Formula & Case & Method & Remark & Ground-state partial charge on Hf from Bader analysis [e] & q$_{Bader}$(Hf) with the core hole (hole charge included) [e] \\
\hline
OH-terminated amorphous HfO$_2$ (6.7 OH nm⁻²) & surface Hf atom (bonded to 7 O, and to Cl of the adsorbate; 3.6 Å below the adsorbate-free surface's top heavy atom) beside intact adsorbed WCl6, coverage 0.84 per nm² & r²SCAN on r²SCAN+rVV10 geometries & one small patch, and a learned potential made the glass; at best metastable, as a reacted form is lower; a bond of the surface opens & 2.65 & 2.77 \\